Calculated properties

Within HSE06, silicon-site platinum in 4H-silicon carbide (P6₃mc, hexagonal) (site 2b, first coordination shell 4 × C, average site–C distance 1.89 Å) is found to have a zero-phonon transition energy for hole capture by the q = -1 defect of 1.68 eV, a Franck–Condon relaxation energy on hole trapping by the -1 charge state of 0.29 eV, a ⟨ħω⟩ (h⁺ capture, initial q = -1) of 89 meV, a lower bound on the Huang–Rhys factor S for hole capture in charge state -1 of 3.3, a classical energy barrier for hole capture by multiphonon emission at charge -1 of 1.64 eV and an emission maximum assuming radiative hole capture by a center of charge -1 of 1.38 eV.